With PBEsol, we obtain for the (10-10) surface of MgScPt (space group P-62m) (12.3 Å film) an E_vac − E_F of 3.45 eV.
With TM, we obtain for a film, in (001) orientation, of Mg3PdIn (film thickness ~9 Å, plane indexed on the ordered lattice) an E_vac − E_F of 4.00 eV.
With TASK, we obtain for the (110) surface plane of Mo2RhNi (space group Pmmm) (11.0 Å thick film) an E_vac − E_F of 4.54 eV.
With PBEsol+D3(BJ), we obtain for the (101) surface plane of Ca4Mg (space group I4/m) (11.1 Å thick film) an E_vac − E_F of 2.75 eV.
With r2SCAN, we obtain for a film, in (010) orientation, of Ni3AsS (around 13 Å in thickness, indices relative to the ordered structure's axes, outermost S exchanged for O) an E_vac − E_F of 4.78 eV.
Calculations on the (10-10) surface of CeSn (space group P63/mmc) (3.8 Å film) with PBEsol yield an E_vac − E_F of 3.88 eV.
Calculations on the (10-10) surface plane of MgYAl4 (space group P-3m1) (9.5 Å thick film) with r2SCAN yield an E_vac − E_F of 3.42 eV.
With optB86b-vdW, we obtain for a film, in (100) orientation, of Tc2P3 (around 10 Å in thickness) an E_vac − E_F of 5.21 eV.
Calculations on the (110) surface plane of Ti4RuFe3 (space group P4/mmm) (10.4 Å thick film) with HSE06 yield an E_vac − E_F of 4.59 eV.
Calculations on the (001) surface plane of SrAu3Sn3 (space group Pmmn) (9.5 Å thick film) with r2SCAN yield an E_vac − E_F of 4.38 eV.
Calculations on the (11-20) surface of Hf6InN (space group R-3) (12.6 Å film) with r2SCAN+SOC yield an E_vac − E_F of 3.67 eV.
Calculations on the (100) surface plane of CaCo2SiP (space group I4mm) (5.7 Å thick film) with r2SCAN yield an E_vac − E_F of 3.93 eV.
With vdW-DF, we obtain for the (11-20) surface plane of Ba2MgSn6 (space group P-3m1) (6.9 Å thick film) an E_vac − E_F of 3.51 eV.
Calculations on the (100) surface of SrPtZn (space group P4/nmm) (10.8 Å film) with GAM yield an E_vac − E_F of 3.07 eV.
With r2SCAN+SOC, we obtain for the (100) surface plane of Hf2Nb3TiC6 (space group C2/m) (14.3 Å thick film) an E_vac − E_F of 3.51 eV.
With TM, we obtain for the (001) surface plane of ScIrAl2 (space group Cmcm) (14.0 Å thick film) an E_vac − E_F of 4.03 eV.
With LDA, we obtain for the (10-10) surface plane of CaAg2Ga (space group R-3m) (5.2 Å thick film) an E_vac − E_F of 3.46 eV.
Calculations on the (110) surface of Co2PtNiAl2 (space group P4mm) (5.9 Å film) with PBEsol yield an E_vac − E_F of 5.02 eV.
With PBEsol, we obtain for the (001) surface plane of CrB-type YSi (22.8 Å thick film) an E_vac − E_F of 3.23 eV.
With PBEsol, we obtain for the (100) surface plane of MnFe2Ni3 (space group P4/nmm) (10.4 Å thick film) an E_vac − E_F of 4.64 eV.
Calculations on the (010) surface of GaAlAsSb (space group Cm) (13.3 Å film) with LDA yield an E_vac − E_F of 4.69 eV.
Calculations on the (101) surface plane of TiAu4 (space group I4/m) (13.5 Å thick film) with PBEsol yield an E_vac − E_F of 5.15 eV.
Calculations on the (110) surface plane of NiAl5 (space group P4/mmm) (5.9 Å thick film) with HISS yield an E_vac − E_F of 4.56 eV.
Calculations on the (110) surface plane of MgInSnBi (space group P4mm) (9.7 Å thick film) with HSE06 (remark: doubtful: the cells may differ in a second way, such as a distortion that only some of them made, so their differences needn't come from the stated change) yield an E_vac − E_F of 4.11 eV.
Calculations on the (001) surface plane of WPt2 (space group Cmcm) (6.8 Å thick film) with r2SCAN yield an E_vac − E_F of 5.32 eV.
With LDA, we obtain for the (110) surface of MgYPd2 (space group P4/mmm) (9.5 Å film) an E_vac − E_F of 3.80 eV.
Calculations on the (10-10) surface plane of Pd6Cu2Ge (space group P-62m) (12.5 Å thick film) with HSE03 yield an E_vac − E_F of 4.62 eV.
Calculations on the (110) surface plane of BaCa2Mg (space group P4/mmm) (11.1 Å thick film) with r2SCAN+SOC yield an E_vac − E_F of 2.61 eV.
Calculations on the (100) surface plane of Ba2SnBi2 (space group P4/mbm) (8.4 Å thick film) with HSE06 yield an E_vac − E_F of 2.57 eV.
With HSE06, we obtain for the (110) surface plane of TiTaNbRh (space group P4mm) (9.0 Å thick film) an E_vac − E_F of 4.25 eV.
With PBEsol, we obtain for the (010) surface plane of YRhGa (space group Pnma) (6.4 Å thick film) an E_vac − E_F of 3.64 eV.
As measured, NiSi (Pnma) has a work function of 4.7 eV. With r2SCAN, we obtain for the (001) surface plane of B20 NiSi (space group P213) (6.7 Å thick film) an E_vac − E_F of 4.68 eV.